Computed values

PBEsol gives SrCaPt₆Ga₄ in P6/mmm, #191 a volume per atom of 17.8 Å^3/atom.
GAM gives Se substituting for S (3-fold site) in SnGe4S2Te3 in Cm (1 in 6) (remark: doubtful: the cells may differ in a second way, such as a distortion that only some of them made, so their differences needn't come from the stated change) a theoretical largest energy gap near the Fermi level of 0.613 eV and a theoretical energy of the lowest unoccupied state relative to the highest occupied state of 0.613 eV.
rev-vdW-DF2 gives a Sr_Ba center in BaSn₂Ge₂ in I4/mmm, #139 (1 in every 5 substituted) (remark: doubtful: it includes the strain energy of another functional's geometry) a ΔE_sub of 0.53 eV.
r2SCAN predicts that a P_C center (site 2 of 4) in Ta₃Nb₄C₇ in R3̄m, #166 (14.3% P substitution) has a D(E) averaged from about 0.4 eV below to about 0.4 eV above EF of 0.353 states/eV per atom.
GAM predicts that a Bi_S center (site 2 of 6) in Hg₂Zn₅S₆Te in R3m, #160 (1 in every 18 substituted) (remark: doubtful: the moment doesn't fit the electron count, so bands are partly filled on this k-mesh) has a total spin magnetic moment of the cell of 0.554 μ_B and a largest single-site spin moment (m_max) of 0.124 μ_B.
PBEsol predicts that La5P4Sb in C2/m has a ΔHf of -1.48 eV/atom.
HSE06 gives a neutral Se_Te center in Y₈SiTe₃Se₃ in R3̄m, #166 (30-atom host supercell) a D(E) averaged from about 0.4 eV below to about 0.4 eV above EF of 0.372 states/eV per atom.
MACE-MPA-0 (machine-learned potential) predicts that a neutral S vacancy (site 6 of 7) in MgCd2Zn4S7 in Cm (28-atom cell, from the pure elements) has an E_f of 2.97 eV.